compound & space group & case & theory & mean O 1s core-level binding energy from core-hole calculations [eV] & span of 1s XPS binding energies over all oxygen sites [eV] \\
\hline
Ni3Mo2O8(TeO3) & C2/m & - & r2SCAN, with a core hole & 529.06 & 0.77 \\
Mg4VO5 & C2/m & element: O & r2SCAN, with a core hole & 531.59 & 0.03 \\
Fe2AlO4 spinel & Fd-3m & - & r2SCAN, with a core hole & 529.97 & 0.15 \\
R-Nb2O5 & - & - & r2SCAN, with a core hole & 528.13 & 0.63 \\